Simulation summary

We ran PET-OMAD-S (machine-learned potential) on InGaAlAs3 (space group Pmm2) and found that its ΔE relative to the Cm ordered structure (71% unlike pairs) is -0.407 meV/atom.